Formula  Space group  Case  Functional  Remark  μ_Si in the PAW sphere at defect charge state q = +3 [μB]  μ_Si in the PAW sphere at defect charge state q = 0 [μB]  μ_Si in the PAW sphere at defect charge state q = -1 [μB]
1T-HfS₂  P3̄m1  point defect Si_S  r2SCAN+rVV10  the spin is unsure; this charge state isn't settled  0.02  0.41  0.20